Computed values

Q: What does r²SCAN give for Al3GaSb3As (R3m)?
A: The m_e* is 0.14 m0.